Computed values

DFT (LDA) gives LiInPI (#160) a calculated band gap of 0.52 eV.